First-principles data

- RhPt2Al3 (space group P4/mmm), (110) surface, 4.1 Å film: r2SCAN+SOC density of states within about 0.2 eV of the Fermi level 0.529 states/eV per atom
- YPtAg (space group Cmcm, No. 63): r2SCAN+SOC density of states within about 0.2 eV of the Fermi level 0.400 states/eV per atom
- YPd6Zn5 (010) (space group Cmmm, No. 65), 12.3 Å thin film: SOGGA density of states within about 0.2 eV of the Fermi level 0.437 states/eV per atom
- Pt2NiCuAl6 (space group P3m1): PBEsol density of states within about 0.2 eV of the Fermi level 0.202 states/eV per atom
- V2TiMoO8 (010) (space group Cmm2, No. 35), 9.9 Å thin film: r2SCAN density of states within about 0.2 eV of the Fermi level 0.183 states/eV per atom, spin polarisation near the Fermi level 99.59 %, largest spin moment on one atom 1.431 μB
- ZrAsS (100) (space group Immm, No. 71), 8.9 Å thin film: r2SCAN density of states within about 0.2 eV of the Fermi level 0.118 states/eV per atom
- Nb2Ni7 (001) (space group C2/m, No. 12), 11.7 Å thin film: PBEsol density of states within about 0.2 eV of the Fermi level 0.934 states/eV per atom
- Hf2MoPd (110) (space group Fm-3m, No. 225), 4.6 Å thin film: mTASK (remark: doubtful) density of states within about 0.2 eV of the Fermi level 0.566 states/eV per atom